- monoclinic InAl3P3As in Cm, No. 8, (0 1 0) face, 6.0-Å-thick slab: GW (G₀W₀@r2SCAN) computed smallest direct gap 1.794 eV
- Pd4Si in P4/nbm, (100) surface, 11.0 Å film: HISS density of states within about 0.2 eV of the Fermi level 0.265 states/eV per atom
- ZrS2Br2, neutral S vacancy (site 1 of 2) in a sheet, 30-atom cell: DFT (PBEsol) (remark: doubtful) ionization potential 6.2 eV
- Li3Tl2Br5 in C2/m, (010) surface, 8.3 Å film: GAM (remark: doubtful: it includes the strain energy of another functional's geometry) surface energy 0.2 J/m²
- hexagonal neptunium(III) bromide in P63/m, No. 176, (0001) face, 6.5-Å-thick slab: HISS (remark: doubtful) ionization potential 6.9 eV
- δ-tungsten mononitride: r2SCAN-L density of states within about 0.4 eV of the Fermi level 0.533 states/eV per atom
- monoclinic HfVO4 in P21/c, No. 14, (0 0 1) face, 14.6-Å-thick slab: HSE06 hybrid DFT net magnetic moment 0.2 μB per atom
- rhombohedral Sc3Ge2 in R-3, No. 148, neutral scandium vacancy (VSc) (13-fold site), Sc-rich case, periodic cell with 30 atoms: r2SCAN meta-GGA formation energy 2.3 eV
- tetragonal Zr2TaGe2 in P4/mbm, No. 127, (1 0 0) face, 6.9-Å-thick slab: DFT (PBEsol) density of states within about 0.2 eV of the Fermi level 1.050 states/eV per atom
- MnFe3Ni in I4mm, (110) surface, 3.9 Å film: DFT (PBEsol) (remark: doubtful) mean distance to the nearest neighbour 2.322 Å, distance between the film's outermost nuclei 2.461 Å, shortest distance between two atoms 2.293 Å
- rhombohedral PtNiF2 in R-3m, No. 166: r2SCAN meta-GGA (remark: doubtful) density of states within about 0.4 eV of the Fermi level 0.450 states/eV per atom, spin polarisation near the Fermi level -40.94 %
- cubic ZrNi4In in F-43m, No. 216, palladium replacing nickel (PdNi), 1 out of 16: DFT (PBEsol) substitution energy -0.1 eV